Computed values

Within RPBE//rev-vdW-DF2, the reaction Cu(hfac)2* + H* → Cu(hfac)* + Hhfac* on Cu(111) (Hhfac: hexafluoroacetylacetone (enol), hfac: hexafluoroacetylacetonate) (remark: this method puts whole depositions too far uphill) is found to have a ΔEr (each adsorbed species calculated separately) of -0.54 eV.
Within RPBE//rev-vdW-DF2, the reaction Co(tmeda)Cl* + AlH3Cl* → CoH(tmeda)Cl* + AlH2Cl* on Al/Co-terminated CoAl(110) (tmeda: tetramethylethylenediamine) (remark: this method puts whole depositions too far uphill; the program warned about an electronic state) is found to have a ΔEr (each adsorbed species calculated separately) of -0.95 eV.
the surface reaction Si₃H₈* → SiH₃SiHSiH₃* + H* on the (111) face of NiSi with mixed Ni–Si termination and 1.9 preadsorbed OCH(CH3)CH2N(CH3)2 per nm² (1.54 nm² cell, dmap: 1-dimethylamino-2-propoxide) was studied in r2SCAN+rVV10//rev-vdW-DF2 (remark: not checked against measurements; an adsorbed state may be short-lived; it may split as it lands; the layer rearranges into a lower form than its reference; the layer has a lower arrangement that the search missed), where its ΔEr (each adsorbed species calculated separately) equals -1.48 eV.
Within rev-vdW-DF2, CH₃OH* dissociating to CH₂OH* + H* on Ru(0001) at 3.1 Me-amd/nm² (1.59 nm² cell, Me-amd: N,N'-dimethylacetamidinate) (remark: not checked against measurements) is found to have a ΔEr (each adsorbed species calculated separately) of -0.21 eV.
Within RPBE//rev-vdW-DF2, the reaction Al(N(CH3)2)2I* → Al(N(CH3)2)I* + N(CH3)2* on Al/Cu-terminated θ-CuAl2(101) (remark: this method puts whole depositions too far uphill) is found to have a ΔEr (each adsorbed species calculated separately) of -0.09 eV.
Within rev-vdW-DF2, the reaction ZrBr4* + SiI3* → ZrBr3* + SiBrI3* on Si-terminated ZrSi2(021) (axes c < a < b) (remark: this method puts whole depositions too far uphill; an adsorbed state has a lower form, perhaps behind a barrier) is found to have a ΔEr (each adsorbed species calculated separately) of 0.79 eV.
Within rev-vdW-DF2, the reaction Ru(dmbd)(CO)3* → Ru(CH3C(CH)C(CH2)CH3)(CO)3* + H* on Al/Ru-terminated RuAl(110) (dmbd: 2,3-dimethylbutadiene) (remark: this method puts whole depositions too far uphill) is found to have a ΔEr (each adsorbed species calculated separately) of -1.05 eV.
Within rev-vdW-DF2 on r2SCAN+rVV10 geometries, the reaction Si-O + H2S → Si-SH + H-O of one molecule with one Si-O bond in P-doped silica glass (PSG, atomic P/Si = 1/8, Si₃₂P₄O₇₄ supercell) (3 typical bonds, averaged) (remark: the same calculation in r2SCAN+rVV10 missed its lab check on reaction energies; the glass is a bond-switching model) is found to have a ΔEr with respect to the isolated gas molecule and the empty glass host (exothermic if < 0) of 1.25 eV.
Within r2SCAN+rVV10, the etch step *TaBr3 + *Br → TaBr4(g) (the Ta is an adatom, and takes Br from the terrace) on Ta(110) at a terrace loading of 0.8 Br/nm² (1.23 nm² supercell) (remark: not checked against measurements; the open-shell product is less sure) is found to have a reaction energy to the separated products of 6.54 eV and an E_des of the product from its lowest-energy adsorbed state found of 6.03 eV.
the surface reaction SiHI₃(a) → SiHI₂(a) + I(a) on the Si termination of HfSi(210) (unit cell axes b < c < a) was studied in optB88-vdW//rev-vdW-DF2 (remark: not checked against measurements; an adsorbate has partly split), where its ΔEr (each adsorbed species calculated separately) equals -0.96 eV.
Within RPBE//rev-vdW-DF2, isomerization of the cyclic adsorbate cyclo[C(O)CCCHCHCH]* to ring-opened CCCHCHCHCO* on Ir(100) (remark: not checked against measurements) is found to have a ΔEr (each adsorbed species calculated separately) of -0.45 eV.
the step SiH₄* + Br* → SiH₃* + HBr* on Si-terminated Mo₃Si(110) at a pre-existing Br coverage of 7.4 per nm² (supercell area of 1.35 nm²) was studied in rev-vdW-DF2 (remark: not checked against measurements; the layer rearranges into a higher form than its reference, and a lower one may exist; an adsorbed state may be short-lived), where its ΔEr (each adsorbed species calculated separately) equals 0.42 eV.
Within r2SCAN+rVV10, the reaction B-N + CH3OH → B-OCH3 + H-N of one molecule with one B-N bond in a-SiBCN containing 8 at.% H (Si₂₈B₂₄N₅₄C₈H₁₀ cell) (lowest among the bonds of this kind examined) (remark: this method missed its lab check on reaction energies; the glass is a bond-switching model; this glass's gap and easiest reactions may be those of defects; the attacked bond doesn't fully break) is found to have a ΔEr with respect to the isolated gas molecule and the empty glass host (exothermic if < 0) of -2.59 eV.
Within rev-vdW-DF2//r2SCAN+rVV10, the ligand transfer F* + SiFCl3 → Cl* + SiF2Cl2, which hands Cl to a top Hf atom (originally bonded to 5 F and 3 O) on fluorinated (1̄11) facet of m-HfO₂ carrying 18.3 F per square nanometre (1.31 nm² supercell) (remark: not checked against measurements; other bonds change too; the product has a lower form; the starting site has a lower form; the surface is metastable, as it has a lower form) is found to have a net reaction energy including product desorption, relative to the separated reactants of 0.76 eV and a desorption energy (E_des) of the gas-phase product of 0.65 eV.
the reaction Hf(CH3O)(MeCp)2(CH3)(NH2)* → Hf(CH3O)(MeCp)2(NH2)* + CH3* on Hf/N-terminated HfN(100) was studied in RPBE//rev-vdW-DF2 (remark: this method puts whole depositions too far uphill), where its ΔEr (each adsorbed species calculated separately) equals -0.93 eV.
dissociation of adsorbed N2H4 into 2 adsorbed NH2 on Rh(100) was studied in rev-vdW-DF2 (remark: not checked against measurements), where its ΔEr (each adsorbed species calculated separately) equals -1.85 eV.
SiFI* dissociation to SiF* + I* on the Ti₅Si₃(0001) surface exposing both Si and Ti was studied in RPBE//rev-vdW-DF2 (remark: not checked against measurements; the program warned about an electronic state), where its ΔEr (each adsorbed species calculated separately) equals -0.87 eV.
Within rev-vdW-DF2 on r2SCAN+rVV10 geometries, the reaction W-O + H2S → W-SH + H-O of one molecule with one W-O bond in a-WO₃ (3 typical bonds, averaged) (remark: the same calculation in r2SCAN+rVV10 missed its lab check on reaction energies; a learned potential made the glass; its cells are open ones, with large voids; the search is unsure in glasses with a metal; at some sites the attacked bond doesn't fully break) is found to have a ΔEr with respect to the isolated gas molecule and the empty glass host (exothermic if < 0) of 0.00 eV.
the reaction MoI4* + SiCl3* → MoI3* + SiCl3I* on Si-terminated Mo5Si3(110) was studied in rev-vdW-DF2 (remark: this method puts whole depositions too far uphill), where its ΔEr (each adsorbed species calculated separately) equals -0.47 eV.
The etch step *GeBr2 + HBr(g) → *GeBr2-Br + H (on 1 O) (HBr splitting its H-Br bond; once the site has reacted with 2 HBr) on clean rutile-type GeO₂(110) (cell area 1.07 nm²) was studied in rev-vdW-DF2//r2SCAN+rVV10 (remark: not checked against measurements; other bonds change too; sensitive to the slab's thickness; the product isn't quite the equation's), where its product energy relative to the separated reactants equals 0.19 eV.
Within ωB97M-V//r2SCAN+rVV10, the etch step (*N)2SiF2 + HF(g) + H2O(g) → (*N)SiF3 + *NH + H2O(g) (HF breaking the Si-N back bond, with H2O as the proton's relay; once the site has reacted with 1 HF; the site also has a dative bond to *NH2) on β-Si₃N₄(0001) passivated by 6.0 NH₂ and 6.0 NH per nm² (1.50 nm² supercell) (remark: not checked against measurements; other bonds change too) is found to have an E_rxn at the best site found, isolated reactants to isolated products of -1.59 eV.
The reaction Si-O + H2S → Si-SH + H-O of one molecule with one Si-O bond in organosilicate glass (SiCOH) with one methyl group to each Si (modelled as Si22C22O33H66) (at one 1.62 Å bond picked as typical, with the attacked Si bonded to 3 O and 1 C, and the leaving O to 2 Si at an angle of 148° to the bond) was studied in rev-vdW-DF2 on r2SCAN+rVV10 geometries (remark: the same calculation in r2SCAN+rVV10 missed its lab check on reaction energies; the glass is a bond-switching model), where its ΔEr with respect to the isolated gas molecule and the empty glass host (exothermic if < 0) equals 0.81 eV.
Within rev-vdW-DF2, the reaction Ni(dmap)* + H* → Ni* + Hdmap* on Al-terminated Ni2Al3(10-11) (Hdmap: 1-dimethylamino-2-propanol, dmap: 1-dimethylamino-2-propoxide) (remark: this method puts whole depositions too far uphill) is found to have a ΔEr (each adsorbed species calculated separately) of 1.91 eV.
Within r2SCAN+rVV10, the ligand transfer F* + Hacac → acac* + HF, which hands acac to a top In atom (originally bonded to 3 O and 3 F) on fluorinated (111) surface of cubic bixbyite In₂O₃, 3.4 F atoms/nm² (1.78 nm² supercell) (remark: not checked against measurements; the ligand ends on another atom) is found to have a reaction energy from the strongest-bound state located to the separated products of 1.24 eV.
CH₃CH₂OH* dissociation to CH₂CH₂OH* + H* at the (111) surface of platinum was studied in r2SCAN+rVV10//rev-vdW-DF2 (remark: not checked against measurements), where its ΔEr (each adsorbed species calculated separately) equals -0.30 eV.
The reaction Ge-Ge + HCl → Ge-Cl + H-Ge of one molecule with one Ge-Ge bond in a-GeSe (typical homopolar bond of 2.5 Å, target Ge with 3 Se and 1 Ge neighbours, departing Ge with 4 Ge neighbours making 82°, 107°, 112° with the bond) was studied in r2SCAN+rVV10 (remark: this method missed its lab check on reaction energies; a learned potential made the glass), where its ΔEr with respect to the isolated gas molecule and the empty glass host (exothermic if < 0) equals 0.11 eV.
The reaction O-H* + O-Al(NMe2)2* → (O)2Al(NMe2)* + HNMe2 (later ligand exchange; following O-H* + Al(NMe2)3 → O-Al(NMe2)2* + HNMe2; the grafted Al is bonded to one O and one OH of the surface) on OH-covered a-SiO₂ with 4.1 OH sites per nm² (cell area 1.45 nm²) was studied in rev-vdW-DF2//r2SCAN+rVV10 (remark: not checked against measurements; one patch of a glass that a learned potential made), where its ΔE_rxn to the separated products at the best site found equals 0.63 eV.
The etch step F(g) → F (on its neighbour Ge), with none of the surface's bonds parted (the first reaction of F• near the Ge-Ge back bond of (*Ge)(*Si)GeF2; once the site has reacted with 1 F2) on F-terminated Si₀.₅Ge₀.₅(100)-(2×1) surface with one F per dimer atom (near the site: one Ge atom starts bonded to Si at 2.37, Ge at 2.43, Ge at 2.44, Ge at 2.45 Å, 1.22 nm² cell) was studied in r2SCAN+rVV10 (remark: not checked against measurements; its electronic state is in doubt; one random arrangement of the alloy), where its reaction energy relative to the separated reactants equals -2.72 eV.
Within RPBE//rev-vdW-DF2, the reaction CHCHCHCHCCH* → CHCCHCHCHC* + H* on N/Ti-terminated TiN(100) (remark: not checked against measurements) is found to have a ΔEr (each adsorbed species calculated separately) of 0.92 eV.
The reaction Zr-O + HCl → Zr-Cl + H-O of one molecule with one Zr-O bond in a-Zr₂Al₂O₇ (single 2.06 Å bond chosen for low ETS, 7 O around the attacked Zr, 1 Al and 2 Zr around the leaving O, whose other bonds make 101° and 137° with this one) was studied in r2SCAN on r2SCAN+rVV10 geometries (remark: the same calculation in r2SCAN+rVV10 missed its lab check on reaction energies; a learned potential made the glass; other bonds change too; the search is unsure in glasses with a metal; the molecule falls apart with no barrier; the attacked bond doesn't fully break), where its ΔEr with respect to the isolated gas molecule and the empty glass host (exothermic if < 0) equals 0.23 eV.
Within r2SCAN+rVV10//rev-vdW-DF2, the reaction Al(Cp)* → Al* + (Cp)* on Al-terminated D023-ZrAl3(110) (remark: this method puts whole depositions too far uphill) is found to have a ΔEr (each adsorbed species calculated separately) of 0.01 eV.
Within r2SCAN+rVV10, the reaction Cl* + H* → HCl(g) (recombinative desorption) at an adatom and the nearest rest atom (N-H and In-Cl) on otherwise H-terminated InN(0001)-(2×2) with N adatoms (1.30 nm² supercell) (remark: not checked against measurements; a structure isn't fully relaxed) is found to have a reaction energy to the separated products of 4.31 eV.